| Formula | Symmetry | Method | Remark | Formation energy [eV per atom] |
|---|---|---|---|---|
| hafnium vanadium sulfide Hf2VS6 | P-3m1 | PBE+D3(BJ) | - | -1.39 |
| SnGe7 | P-43m | PBE | - | 0.03 |
| Nb1 S3 Se1 Sn1 | P3m1 | PET-MAD-S 1.6 (machine-learned potential) | doubtful: it includes the strain energy of another functional's geometry | -0.76 |
| Rh3Cu3Ni2 | R-3m | SevenNet-l3i5 (machine-learned potential) | - | 0.10 |
| intermetallic AuAg9In2 | P4/mmm | LDA | doubtful: it includes the strain energy of another functional's geometry | -0.05 |
| intermetallic PtAgCu4 | Pm | SevenNet-l3i5 (machine-learned potential) | - | -0.04 |
| Gd2NBr3 | P-1 | PBE+U | - | -2.16 |
| tungsten manganese boride WMnB8 | P2/m | PET-OMat-S (machine-learned potential) | - | -0.16 |
| hafnium molybdenum carbide HfMoC | P3m1 | PET-OMat-S (machine-learned potential) | - | -0.46 |
| RuMoN | P4/nmm | PBEsol | - | 0.23 |
| RbScCuN2 | P-4m2 | MACE-MPA-0 (machine-learned potential) | - | -0.43 |
| intermetallic CaMgMn2Bi4 | Pmm2 | MACE-MPA-0 (machine-learned potential) | - | -0.07 |
| InGaSeTe | Cm | PBE+D3(BJ) | - | -0.38 |
| intermetallic NaAu5 | P6/mmm | PBE | - | -0.21 |
| B1 Mn1 N2 | P-6m2 | PET-OMat-S (machine-learned potential) | doubtful: it includes the strain energy of another functional's geometry | 0.00 |
| lanthanum titanium ruthenium oxide La2TiRuO6 | P4/mmm | PBE | - | -2.65 |